Simulation summary

La<sub>2</sub>TiCuAs<sub>2</sub>O<sub>2</sub> in P-4m2 by r²SCAN => net moment 0.00 μB/atom
Cs3FeS3 in Cmce by r2SCAN+rVV10 => net moment 0.00 μB/atom
La2Rh4GeAs3 in P-4m2 by r²SCAN => net moment 0.07 μB/atom
GdYCF<sub>2</sub> in P3m1 by r²SCAN => net moment 0.00 μB/atom